Task: estimate the DFT-HSE06 result for (Nb_MoV_Te) pair in suspended monolayer 2H-MoTe₂ (remark: the spin is unsure; such sites, shapes and spins missed their lab check).
Answer: net spin moment (charge +1) 2 μB

Q: What does DFT-HSE06 give for an O vacancy with added N near the interface of amorphous HfO2 on amorphous In2O3 (5.4 Å into the amorphous HfO2 from interface 1) (remark: one site in one model)?
A: The net spin moment (charge state -1) is 0.00 μB, the length of the N atom's shortest bond, to Hf (charge state -1) is 1.951 Å and the intrinsic atomic orbital (IAO) charge of the N atom (charge state -1) is -0.81 e.

Q: What does DFT-HSE06 give for interstitial-type H defect near the boundary of non-crystalline HfO₂ on non-crystalline In₃GaZn₂O₈ (1.7 Å from interface 1 in a-HfO₂, bonded to 1 O for q = +1 and to 1 In + 1 Zn for q = -1) (remark: one site in one model)?
A: The net spin moment (charge state +1) is 0.00 μB, the length of the H atom's shortest bond, to O (charge state +1) is 0.970 Å and the intrinsic atomic orbital (IAO) charge of the H atom (charge state +1) is 0.38 e.

Task: estimate the DFT-HSE06 result for a Si dangling bond (backed by two N and one O) with As in place of the Si near the interface of SiO2 on Si3N4 (0.7 angstroms inside the Si₃N₄ (amorphous) from interface 2) (remark: one site in one model).
Answer: net spin moment (charge state 0) 0.00 μB, length of the As atom's shortest bond, to O (charge state 0) 1.798 Å and intrinsic atomic orbital (IAO) charge of the As atom (charge state 0) 1.13 e

Q: What does DFT-HSE06 give for boron ad-atom on a single freestanding sheet of 2H-phase WSe₂ (remark: the same atoms are lower as another defect; the spin is unsure; such sites, shapes and spins missed their lab check)?
A: The net spin moment (charge -1) is 2 μB.

Task: estimate the DFT-HSE06 result for a Si dangling bond (backed by three Si) near the interface of HfO2/SiO2 on Si(001) (0.6 Å into the Si from interface 1, the upper (001) face of Si against SiO2) (remark: one site in one model).
Answer: net spin moment (charge state +1) 0.00 μB, length of the Si atom's shortest bond, to Si (charge state +1) 2.301 Å and intrinsic atomic orbital (IAO) charge of the Si atom (charge state +1) 0.18 e

Q: What does DFT-HSE06 give for interstitial-type O defect near the boundary of non-crystalline Al₂O₃ on non-crystalline InGaZnO₄ (0.8 Å into the amorphous InGaZnO4 from interface 1, bonded to 1 O at charge +2, bonded to 1 Al + 1 Ga + 1 Zn at charge -2) (remark: one site in one model)?
A: The net spin moment (charge state +1) is 1 μB, the length of the O atom's shortest bond, to O (charge state +1) is 1.294 Å, the intrinsic atomic orbital (IAO) charge of the O atom (charge state +1) is -0.25 e and the largest Hirshfeld spin of one atom, on O (charge state +1) is 0.56 μB.

Task: estimate the DFT-HSE06 result for the H interstitial near the interfaces of a Hf₀.₅Zr₀.₅O₂/SiO₂/Si(001) gate stack (1.4 Å into the amorphous Hf0.5Zr0.5O2 from interface 3, the second interface of SiO2 with Hf0.5Zr0.5O2, bonded to 1 O at charge +1, bonded to 1 Hf + 1 Zr at charge -1) (remark: one site in one model).
Answer: net spin moment (charge state -1) 0.00 μB, length of the H atom's shortest bond, to Hf (charge state -1) 1.961 Å and intrinsic atomic orbital (IAO) charge of the H atom (charge state -1) -0.30 e

Q: What does DFT-HSE06 give for a C dangling bond (backed by three Si) near the interface of SiO2 on the polar faces of 4H-SiC (model 4) (0.9 Å into the 4H-SiC from interface 2, the C face, (000-1), of 4H-SiC against SiO2) (remark: one site in one model)?
A: The net spin moment (charge state 0) is 1 μB, the length of the C atom's shortest bond, to Si (charge state 0) is 1.85 Å, the intrinsic atomic orbital (IAO) charge of the C atom (charge state 0) is -0.83 e and the largest Hirshfeld spin of one atom, on C (charge state 0) is 0.60 μB.

Task: estimate the DFT-HSE06 result for the C_S–V_S complex with the vacancy across the layer in free-standing monolayer 2H-WS₂ (remark: such sites, shapes and spins missed their lab check).
Answer: net spin moment (charge -1) 1 μB, distance from the C atom to its nearest neighbour, W (charge -1) 1.97 Å and Bader charge of the C atom (charge -1) -1.33 e

Q: What does DFT-HSE06 give for oxygen vacancy near the GeO₂/Ge(001) interface (d = 4.9 Å from interface 2 into a-GeO₂, local coordination 2 × Ge) (remark: one site in one model)?
A: The net spin moment (charge state +2) is 0.00 μB and the shortest distance across the vacancy, Ge-Ge (charge state +2) is 5.19 Å.

Task: estimate the DFT-HSE06 result for a Si dangling bond (backed by one Ge, one O and one Si) with As in place of the Si near the interface of HfO2/SiO2 on Si0.75Ge0.25(001) strained to Si (0.6 Å below interface 1 on the Si₀.₇₅Ge₀.₂₅ side, top SiO₂/Si₀.₇₅Ge₀.₂₅(001) interface) (remark: one site in one model).
Answer: net spin moment (charge state -1) 1 μB, length of the As atom's shortest bond, to Si (charge state -1) 2.353 Å, intrinsic atomic orbital (IAO) charge of the As atom (charge state -1) -0.03 e and largest Hirshfeld spin of one atom, on As (charge state -1) 0.65 μB